| Compound | System | Functional | Remark | ¹¹⁵In NMR quadrupolar coupling parameter C_Q [MHz] |
|---|---|---|---|---|
| amorphous InGaZnO4 | In atom (bonded to 5 O; 3.14 Å from the defect) at an O vacancy holding one H (charge -1; as H on metal; the missing O was bonded to 1 Ga and 3 Zn; nearest metals Zn at 1.8 Å, Zn at 1.9 Å, Zn at 2.0 Å, Ga at 3.0 Å and In at 3.3 Å) | LAK on r2SCAN geometries | such values missed their lab check, which had only other elements; a learned potential made the glass; it may ionize in a larger cell; metals trap two of the electrons, and in HSE06 such forms are almost never as stable as charge +1; the sign means little, as η is near 1 | 87 |